Calculated properties

r²SCAN predicts that trigonal Mn$_{6}$CN$_{2}$ [#162] (at 10 GPa) (remark: doubtful) has a shear modulus (VRH average) of 117.2 GPa, an E$_{VRH}$ of 301.5 GPa, a single-crystal elastic constant C11 of 368.7 GPa, a single-crystal elastic constant C12 of 164.9 GPa, a single-crystal elastic constant C13 of 155.9 GPa and a single-crystal elastic constant C33 of 422.9 GPa.